## SnSiO4 [P1]
DFT-HSE06 results
remark: doubtful: it includes the strain energy of another functional's geometry
energy of mixing from SnO2 and SiO2 in the I-4 structure: 2.788 meV/atom